Simulation summary

* Ti2Pt2GeSi [P-4m2], +2.4% (001) biaxial strain: r2SCAN length of lattice vector a 4.277 angstrom, c-axis lattice parameter 5.756 angstrom, density 9.251 g/cm³, average nearest-neighbor distance 2.570 angstrom, minimum distance from Ge to its nearest neighbors 2.600 angstrom, maximum first-shell bond length around germanium 2.600 angstrom
* CaScTeSe [R3m]: rev-vdW-DF2 DOS near E_F (about ±0.2 eV) 0.549 states/eV per atom, ⟨v_F⟩ 4.045 10⁵ m/s
* Ga2CrN3 [C2/m]: r2SCAN polycrystalline shear modulus in the Voigt-Reuss-Hill approximation 169.0 GPa, modulus of elasticity (Hill average) 414.4 GPa, highest Γ-point phonon frequency of the simulation cell 662.8 1/cm, largest on-site spin moment 2.601 Bohr magnetons, VRH Poisson's ratio 0.227, longitudinal sound velocity v_l (polycrystalline) 8.281 km s⁻¹
* CaF2 [Fm-3m], +3.38% shear strain between [110] and [001]: r2SCAN static dielectric constant κ 7; vs experimental value: unstrained CaF2 (Fm-3m): static permittivity 6.8 (at 100 kHz)
* La2In2O2Se3S [Pmc21]: r2SCAN softest optical mode frequency at q = 0 (negative if unstable) -40.62 1/cm
* MgP2 [Pna21]: PBEsol softest optical mode frequency at q = 0 (negative if unstable) 61.06 1/cm, ⟨ε_∞⟩ 7.884, κ_l,avg (300 K) 9.021 W/mK, direction-averaged lattice contribution to the thermal conductivity at 300 K with every element isotopically pure 9.090 W/mK, zero-frequency electronic refractive index (directional average) 2.808
* CaAlNO [Pmc21]: PBEsol direction-averaged hole mass m_h (harmonic mean) 1.218 mₑ
* CoPtSi4 [R-3m]: r2SCAN E_f -0.4 eV atom⁻¹